DFT results

We ran r2SCAN+rVV10 on Hf3 S4 Te4 V1 (P3m1, No. 156) (shear strain of +1.2% between the [11-20] and [0001] directions) and found that its shortest Hf nearest-neighbour distance is 2.521 Å and its largest Hf–ligand distance in the first coordination shell is 2.567 Å.
We ran r²SCAN on Ge2 Hf1 Ni2 Si2 Zr3 (Cm, No. 8) and found that its shortest Hf nearest-neighbour distance is 2.768 Å and its largest Hf–ligand distance in the first coordination shell is 2.973 Å.
We ran r²SCAN on Au4 Hf1 Sc1 (C2/m, No. 12) and found that its shortest Hf nearest-neighbour distance is 2.875 Å and its largest Hf–ligand distance in the first coordination shell is 2.923 Å.
When HfTi2PtSe8 (P2/m) is calculated with r2SCAN+rVV10, the shortest Hf nearest-neighbour distance is 2.628 Å and the largest Hf–ligand distance in the first coordination shell is 2.646 Å.
We ran r²SCAN on Co2 Hf3 Ta2 (C2/m, No. 12) and found that its shortest Hf nearest-neighbour distance is 2.536 Å and its largest Hf–ligand distance in the first coordination shell is 3.312 Å.
When Hf1 S3 (P2₁/m, No. 11) is calculated with HSE06+D3, the shortest Hf nearest-neighbour distance is 2.569 Å and the largest Hf–ligand distance in the first coordination shell is 2.695 Å.
We ran r2SCAN+D3(BJ) on HfTiVSe6 (Cm) and found that its shortest Hf nearest-neighbour distance is 2.612 Å and its largest Hf–ligand distance in the first coordination shell is 2.661 Å.